DFT results

Q: What does ωB97M-V//r2SCAN+rVV10 give for EtSH adsorbed on bare amorphous InGaZnO4 (coverage 0.86 per nm², intact) (remark: not checked against measurements; one small patch, and a learned potential made the glass; at best metastable, as a reacted form is lower in r2SCAN+rVV10)?
A: The adsorption energy (negative if bound) is -1.09 eV.